According to r2SCAN + spin-orbit coupling, rhombohedral CdNaF$_{3}$ (space group R3c, no. 161) has a SOC-induced valence-band spin splitting of 0.00 meV and an energy separation of the spin-split conduction bands of 0.00 meV.